Calculated properties

MACE-MPA-0 (machine-learned potential) predicts that MgCd₂Hg₂O₅ in P1 has a Debye characteristic temperature from elastic data of 212.0 K.